Simulation summary

At the r2SCANh level, Cu4Mg8Al3GeSe16 in P-42m shows a ΔEf of -1.06 eV atom⁻¹.

At the r2SCAN+rVV10 level, Pb3BiTe4 in Pm-3m shows a ΔEf of -0.37 eV atom⁻¹.

According to r²SCAN, BaCu6Al5 in I-42d has a ΔEf of -0.27 eV atom⁻¹.

At the r²SCAN level, Hf2CSb2 in P-3m1 shows a ΔEf of -0.68 eV atom⁻¹.

At the HSE06 level, SbSi3N3 in P6_3mc shows a ΔEf of -0.52 eV atom⁻¹.

At the r2SCAN+rVV10 level, Ga2O3 in P-3m1 shows a ΔEf of -1.97 eV atom⁻¹. In experiments on Ga2O3 (C2/m), the formation enthalpy is -1079 kJ/mol.

At the r²SCAN level, TaNbB4 in P6/mmm shows a ΔEf of -0.72 eV atom⁻¹.

According to r2SCAN+U+rVV10, CsMoTcO7 in Cmc2_1 has a ΔEf of -1.88 eV atom⁻¹.

At the r2SCAN+rVV10 level, HgCd3 in P6_3/mmc shows a ΔEf of 0.00 eV atom⁻¹. When HgCd3 (phase not stated) is measured, the formation enthalpy is -0.74 kcal/mol.

At the r2SCAN+rVV10 level, Sc2PbB3 in P-6m2 (NSP calculation) shows a ΔEf of -0.71 eV atom⁻¹.

According to r²SCAN, Nd2Ru2Al2B in I4/mmm has a ΔEf of -0.60 eV atom⁻¹.

At the r²SCAN level, WRe2Ge in Fm-3m shows a ΔEf of 0.24 eV atom⁻¹.

At the PBEsol level, LaPrHo2Sb2Se2 in I4/mmm shows a ΔEf of -1.53 eV atom⁻¹.

At the PBEsol level, LaTi3VN5 in Pmmn shows a ΔEf of -1.64 eV atom⁻¹.

According to vdW-DF-cx, CsNdTe2 in R-3m has a ΔEf of -1.43 eV atom⁻¹.

According to r2SCAN+rVV10, Ru2GaP in P2_1 has a ΔEf of -0.47 eV atom⁻¹.